| Crystal | Symmetry | System | Functional | Remark | Substitutional energy [eV] |
|---|---|---|---|---|---|
| AlAsSSi | - | indium replacing aluminum in a sheet, 1 in 12 | PBEsol | - | 0.74 |
| AsCs<sub>2</sub>Li<sub>4</sub>Sb | Pmm2, no. 25 | platinum replacing lithium (next to 1 As, 3 Li and 2 Sb), 1 in 16 | SevenNet-l3i5 (machine-learned potential) | - | 0.22 |
| AgPt<sub>2</sub>Sc | I4/mmm, no. 139 | tantalum replacing scandium, 1 in 8 | r2SCAN+SOC | doubtful: it includes the strain energy of another functional's geometry | 1.38 |
| barium nickel trioxide | P63mc | Ca_Ba, 1-in-6 replacement | vdW-DF-cx | doubtful: it includes the strain energy of another functional's geometry | 0.89 |
| AuCoS2 | P2/c | Hg substituting for Au, 1 in 8 | HSE06 | - | 0.71 |
| CuGa<sub>3</sub>Pd<sub>4</sub>Y<sub>2</sub> | C222, no. 21 | silver replacing palladium (site 2 of 3), 1 in 12 | MACE-MPA-0 (machine-learned potential) | - | 1.13 |
| Ca<sub>3</sub>LaO<sub>12</sub>Ti<sub>4</sub> | Pm, no. 6 | nitrogen replacing oxygen (site 4 of 8), 1 in 24 | SevenNet-l3i5 (machine-learned potential) | - | 2.95 |
| AgCuGeHgS<sub>4</sub> | I-4, no. 82 | phosphorus replacing sulfur, 1 in 16 | MACE-MPA-0 (machine-learned potential) | - | 0.69 |
| HfIr<sub>2</sub>Sc | P4/mmm, no. 123 | titanium replacing scandium, 1 in 8 | PET-OMat-S (machine-learned potential) | - | 0.74 |
| delafossite CoO<sub>2</sub>Pd | R-3m, no. 166 | scandium replacing cobalt, 1 in 7 | LDA | doubtful: it includes the strain energy of another functional's geometry | -4.90 |
| La8Rh5Ag | I-4 | Cu substituting for Rh (site 2 of 2), 1 in 10 | r2SCAN+SOC | doubtful: it includes the strain energy of another functional's geometry | 1.65 |
| BiSbSc<sub>2</sub>Te<sub>6</sub> | P1, no. 1 | yttrium replacing scandium (site 2 of 2), 1 in 6 | LDA | doubtful: it includes the strain energy of another functional's geometry | -0.39 |
| In<sub>2</sub>O<sub>5</sub>Si | P-1, no. 2 | gallium replacing indium (site 4 of 4), 1 in 8 | LDA | doubtful: it includes the strain energy of another functional's geometry | -0.70 |
| Cu<sub>4</sub>GaLa | F-43m, no. 216 | nickel replacing copper, 1 in 16 | AM05 | doubtful: it includes the strain energy of another functional's geometry | 0.04 |
| LaRhSn<sub>2</sub> | C2/m, no. 12 | barium replacing lanthanum (14-fold site), 1 in 8 | vdW-DF3-opt2 | doubtful: it includes the strain energy of another functional's geometry | 0.56 |
| GdTaO4 | P2/c | Ge substituting for Ta, 1 in 4 | vdW-DF2 | doubtful: it includes the strain energy of another functional's geometry | 7.31 |
| C<sub>2</sub>SiV<sub>4</sub> | Cmcm, no. 63 | antimony replacing silicon, 1 in 6 | PBEsol | - | 2.07 |
| Hf<sub>5</sub>Si<sub>3</sub> | P6<sub>3</sub>/mcm, no. 193 | titanium replacing silicon, 1 in 12 | optB88-vdW | doubtful: it includes the strain energy of another functional's geometry | 2.65 |
| BaP<sub>10</sub>Si<sub>7</sub> | P1, no. 1 | germanium replacing phosphorus (site 3 of 10), 1 in 20 | SevenNet-l3i5+D3(BJ) (machine-learned potential) | - | 0.89 |
| GaO<sub>6</sub>Sc<sub>3</sub> | R-3, no. 148 | tin replacing gallium (site 1 of 2), 1 in 4 | r2SCAN | - | 3.76 |
| CuMoO<sub>4</sub>-III | - | cobalt replacing molybdenum, 1 in 4 | r2SCAN+rVV10 | not the ground state; doubtful: it includes the strain energy of another functional's geometry | 6.69 |
| CaAuP | P63/mmc | Si substituting for P, 1 in 8 | r2SCAN | - | 0.66 |
| GeBi2Te4 | R-3m | Cd substituting for Bi, 1 in 8 | LDA | doubtful: it includes the strain energy of another functional's geometry | 0.40 |
| Mn<sub>2</sub>Pd<sub>4</sub>SbSn | R-3m, no. 166 | cobalt replacing manganese, 1 in 8 | r2SCAN+rVV10 | - | 1.37 |